{"compound": "a regular O atom near the interface of amorphous SiO2 on amorphous InGaZnO4 (model 2)", "system": "3.4 Å into the amorphous InGaZnO4 from interface 2, total charge +1, reaction: O-H → H on another O, sought towards the channel's middle", "method": "HISS", "remark": "one path at one site in one model; an end point may not be fully relaxed; not checked against measurements", "ΔE‡ (forward) [eV]": 0.55}
{"compound": "silicon dangling bond with two Si neighbors and one O neighbor, near the interface of a HfO2/SiO2 bilayer on Si(001)", "system": "0.6 Å into the Si from interface 1, the upper (001) face of Si against SiO2, total charge 0, reaction: Si-Cl + H2O → Si-OH + HCl", "method": "HISS", "remark": "one path at one site in one model; the bonds that change differ from those named; not checked against measurements", "ΔE‡ (forward) [eV]": 0.44, "reverse barrier [eV]": 3.19, "reaction energy, ΔE [eV]": -2.75}
{"compound": "oxygen atom at a regular site near the amorphous HfO2/amorphous InGa3Zn2O8 interface", "system": "4.1 Å into the amorphous InGa3Zn2O8 from interface 1, total charge +1, reaction: O-H → H on another O, sought towards the channel's middle", "method": "r²SCAN", "remark": "one path at one site in one model; not checked against measurements", "ΔE‡ (forward) [eV]": 0.28, "reverse barrier [eV]": 0.10, "reaction energy, ΔE [eV]": 0.18}
{"compound": "V_O near the a-HfO2/a-Al2O3 interface", "system": "0.1 Å into the amorphous Al2O3 from interface 1, total charge +1, reaction: H in the O vacancy → the vacancy + H on a nearby anion", "method": "HSE06", "remark": "one path at one site in one model; not checked against measurements", "ΔE‡ (forward) [eV]": 2.36, "reverse barrier [eV]": 0.24, "reaction energy, ΔE [eV]": 2.12}